DFT results

crystal; symmetry; case; method; antisite pair formation energy (nearby sites) [eV]
CuGaCl4; P-42c; pair of Cu_Ga and Ga_Cu antisite defects, charge: 0; r2SCAN; 2.26